DFT results

wurtzite indium nitride (+3% [1-100] uniaxial strain, lateral dimensions fixed) was studied in GFN1-xTB (tight binding), where its strain energy equals 5.584 meV per atom and its uniaxial stress σ (positive in tension) equals 3.370 GPa.